DFT results

CoPtSi4 (P4/mmm), (101) surface, 12.8 Å film by MACE-MPA-0 (machine-learned potential) => γ$_{surf}$ 1.19 J m⁻²
SnCdPt$_2$ (11-20) (P-6m2, no. 187), 4.1 Å slab by r2SCAN (remark: doubtful: it includes the strain energy of another functional's geometry) => γ$_{surf}$ 1.08 J m⁻²
B2 AlRu (110) (Pm-3m, no. 221), 6.3 Å slab by revPBE (remark: doubtful: it includes the strain energy of another functional's geometry) => γ$_{surf}$ 2.06 J m⁻²
NiTiSi$_2$ (100) (Pmn2$_1$, no. 31), 5.7 Å slab by PBEsol => γ$_{surf}$ 1.68 J m⁻²
hcp Ni (0001) (P6$_3$/mmc, no. 194), 14.1 Å slab by PBEsol => γ$_{surf}$ 2.21 J m⁻²; vs experiment: Ni (Fm-3m): mean surface energy = 2.28 J/m² (crystal-vapor)
MnB$_2$ (11-20) (P6/mmm, no. 191), 4.5 Å slab by PBE (remark: not the ground state) => γ$_{surf}$ 2.45 J m⁻²
CoW$_2$B$_2$ (100) (Immm, no. 71), 9.5 Å slab by PBEsol => γ$_{surf}$ 4.25 J m⁻²
InTi (11-20) (P-6m2, no. 187), 4.6 Å slab by PBEsol (remark: doubtful: it includes the strain energy of another functional's geometry) => γ$_{surf}$ 1.14 J m⁻²
AlGaNAs (11-20) (P3m1, no. 156), 7.2 Å slab by rSCAN (remark: doubtful: it includes the strain energy of another functional's geometry) => γ$_{surf}$ 0.20 J m⁻²
HfLi$_2$F$_6$ (10-10) (P-31m, no. 162), 4.3 Å slab by r2SCAN (remark: doubtful: it includes the strain energy of another functional's geometry) => γ$_{surf}$ 0.38 J m⁻²
α-ZrSi (001), 10.6 Å slab by LDA (remark: doubtful: it includes the strain energy of another functional's geometry) => γ$_{surf}$ 2.63 J m⁻²
monoclinic HfO2 (P21/c), (001) surface, 10.3 Å film by PBE (remark: doubtful: it includes the strain energy of another functional's geometry) => γ$_{surf}$ 1.57 J m⁻²
Al$_5$P$_3$N$_2$ (11-20) (R3m, no. 160), 5.4 Å slab by PBE => γ$_{surf}$ 0.71 J m⁻²
NiCoFe$_2$B$_2$ (110) (Fmm2, no. 42), 7.2 Å slab by PBE => γ$_{surf}$ 2.36 J m⁻²
diaspore (HAlO$_2$), (010) surface, 7.1 Å slab by SevenNet-0 (machine-learned potential) => γ$_{surf}$ 1.58 J m⁻²; vs experiment: HAlO2 (boehmite, Cmcm): mean surface energy = 0.5 J/m² (surface enthalpy)
WHfC (11-20) (P3m1, no. 156), 4.6 Å slab by PBE (remark: doubtful: it includes the strain energy of another functional's geometry) => γ$_{surf}$ 2.85 J m⁻²
Ni$_2$BaAs$_2$ (001) (C2/m, no. 12), 11.7 Å slab by PBEsol => γ$_{surf}$ 0.76 J m⁻²
FeMn$_2$Ge (100) (Ama2, no. 40), 8.2 Å slab by PET-OMat-S (machine-learned potential) => γ$_{surf}$ 1.61 J m⁻²
TaN (11-20) (P-6m2, no. 187), 4.4 Å slab by r2SCAN (remark: doubtful: it includes the strain energy of another functional's geometry) => γ$_{surf}$ 3.54 J m⁻²
InAlO3 (P63/mmc), (10-10) surface, 8.5 Å film by SevenNet-0 (machine-learned potential) => γ$_{surf}$ 0.81 J m⁻²
NbTa$_2$CN$_2$ (010) (Amm2, no. 38), 18.2 Å slab by PET-OMAD-S (machine-learned potential) => γ$_{surf}$ 3.24 J m⁻²
CdAgLi$_2$ (110) (F-43m, no. 216), 11.4 Å slab by SevenNet-0 (machine-learned potential) => γ$_{surf}$ 0.57 J m⁻²
ScInN$_2$ (010) (Cm, no. 8), 8.9 Å slab by MACE-MPA-0 (machine-learned potential) => γ$_{surf}$ 1.34 J m⁻²
In (Fm-3m), (110) surface, 8.5 Å film by BLYP => γ$_{surf}$ 0.15 J m⁻²; vs experiment: In (phase not stated): mean surface energy = 0.674 J/m² (high temperature, printed temperature unit doubtful)
hexagonal NbSi$_2$ (0001), 8.8 Å slab by PET-OMAD-S (machine-learned potential) => γ$_{surf}$ 2.13 J m⁻²
CoTh$_2$N$_3$ (100) (Immm, no. 71), 5.3 Å slab by PET-OMat-S (machine-learned potential) => γ$_{surf}$ 1.92 J m⁻²
rutile-type IrO$_2$ (100), 6.8 Å slab by MACE-MPA-0 (machine-learned potential) => γ$_{surf}$ 1.70 J m⁻²
RuIr (P-6m2), (11-20) surface, 4.1 Å film by BLYP (remark: doubtful: it includes the strain energy of another functional's geometry) => γ$_{surf}$ 2.24 J m⁻²
MoW$_2$Ta (010) (Cmm2, no. 35), 11.3 Å slab by PBEsol => γ$_{surf}$ 3.23 J m⁻²
TaMoC2 (Imm2), (100) surface, 8.8 Å film by r2SCAN (remark: doubtful: it includes the strain energy of another functional's geometry) => γ$_{surf}$ 2.99 J m⁻²
CrSi2-type TaGe$_2$ (0001), 13.6 Å slab by rSCAN (remark: doubtful: it includes the strain energy of another functional's geometry) => γ$_{surf}$ 1.87 J m⁻²
NiCoSi$_2$ (001) (P2$_1$, no. 4), 4.4 Å slab by revPBE (remark: doubtful: it includes the strain energy of another functional's geometry) => γ$_{surf}$ 1.31 J m⁻²